At the DFT-PBEsol level, KInP2O7 (potassium indium diphosphate) [C2] shows a theoretical density of 3.076 g/cm^3, a mean nearest-neighbour distance of 1.700 Å, a unit-cell parameter a of 7.299 Å, a b of 8.844 Å, a length of lattice vector c of 5.534 Å and an angle between the a and c axes of the conventional cell of 97.75 degrees. At the DFT-PBE level, Ge2N4Ti [R3m] shows a theoretical density of 5.557 g/cm^3, a mean nearest-neighbour distance of 1.952 Å, a unit-cell parameter a of 5.942 Å, a length of lattice vector c of 14.61 Å and a mean first-shell distance at the Ti site of 2.011 Å. According to DFT-PBE, Ca2O6RuTa [I4/m] has a theoretical density of 6.265 g/cm^3, a mean nearest-neighbour distance of 2.085 Å, a unit-cell parameter a of 5.513 Å, a length of lattice vector c of 7.991 Å and a mean distance between the ruthenium site and the 6 closest atoms of 2.029 Å. According to DFT-PBE, FeGePdSi [P21] has a theoretical density of 8.137 g/cm^3, a mean nearest-neighbour distance of 2.368 Å, a unit-cell parameter a of 4.739 Å, a b of 4.716 Å, a length of lattice vector c of 4.810 Å and an angle between the a and c axes of the conventional cell of 93.15 degrees.